Crystal, Symmetry, Method, ΔEf [eV/atom]
Al2 Ga2 P3 Sb1, #5, DFT-LDA, -0.40
Hg1 Mg1 S2, #31, LDA+SOC, -0.90
As2 Cs1 Rb1 Sr2, #99, HSE06 hybrid DFT, -0.89
Au1 Hf1 Ir1 Pt1, #47, PET-OMat-S (machine-learned potential), -0.74
C1 Mo4 N2 Si1, #25, r2SCAN meta-GGA, -0.16
Cd1 Hf1 O3, #161, MACE-MPA-0 (machine-learned potential), -2.69
Cu1 Rh2 Ru1 Zr8, #139, r²SCAN+SOC, -0.44
Ba1 Ge1 Pd1 Si2, #107, WC, -0.58